Computed values

Q: What does BLYP give for SnGe (space group P6_3mc, no. 186)?
A: The mixing energy relative to Ge and Sn in the P63/mmc structure is 24.94 meV atom⁻¹.

Task: estimate the GFN1-xTB (tight binding) result for Sn3Ge5 (space group Cm, no. 8).
Answer: mixing energy relative to Ge and Sn in the P63/mmc structure -177.3 meV atom⁻¹